{"compound": "RuTi", "space_group": "Pm-3m", "system": "vacancy-mediated migration of niobium, on Ti's site, paired with a vacancy of Ti", "method": "r2SCAN meta-GGA", "remark": "not checked against measurements", "solute-vacancy binding energy (positive if they attract) [eV]": 0.25}
{"compound": "iridium monosilicide", "space_group": "Pnma", "system": "vacancy-mediated migration of yttrium, on Ir's site, paired with a vacancy of Ir, axes b < a < c", "method": "optB86b-vdW on r2SCAN geometries", "remark": "not checked against measurements; the host rearranges differently round the pair and the lone vacancy; in the lowest pair an atom of Si has filled the Ir vacancy and left its own site empty", "solute-vacancy binding energy (positive if they attract) [eV]": 0.68}
{"compound": "rhodium aluminide", "space_group": "Pm-3m", "system": "vacancy-mediated migration of germanium, on Al's site, paired with a vacancy of Al", "method": "PBEsol on r2SCAN geometries", "remark": "not checked against measurements", "solute-vacancy binding energy (positive if they attract) [eV]": 0.38}
{"compound": "molybdenum monophosphide", "space_group": "P-6m2", "system": "vacancy-mediated migration of cadmium, on P's site, paired with a vacancy of P", "method": "RPBE on r2SCAN geometries", "remark": "not checked against measurements", "solute-vacancy binding energy (positive if they attract) [eV]": 0.07}
{"compound": "OsAl", "space_group": "Pm-3m", "system": "Ga migration by the vacancy mechanism, on Al's site, paired with a vacancy of Al", "method": "RPBE on r2SCAN geometries", "remark": "not checked against measurements; in the lowest pair an atom of Os has filled the Al vacancy and left its own site empty", "solute-vacancy binding energy (positive if they attract) [eV]": 0.20}
{"compound": "pentatitanium trisilicide", "space_group": "P63/mcm", "system": "vacancy-mediated migration of iridium, on Ti's site, paired with a vacancy of Ti", "method": "RPBE on r2SCAN geometries", "remark": "not checked against measurements", "solute-vacancy binding energy (positive if they attract) [eV]": 0.31}
{"compound": "titanium monocarbide", "space_group": "Fm-3m", "system": "vacancy-mediated migration of beryllium, on Ti's site, paired with a vacancy of Ti", "method": "RPBE on r2SCAN geometries", "remark": "not checked against measurements", "solute-vacancy binding energy (positive if they attract) [eV]": 0.94}
{"compound": "Ru2Al3", "space_group": "I4/mmm", "system": "vacancy-mediated migration of indium, on Ru's site, paired with a vacancy of Ru", "method": "RPBE on r2SCAN geometries", "remark": "not checked against measurements", "solute-vacancy binding energy (positive if they attract) [eV]": 0.33}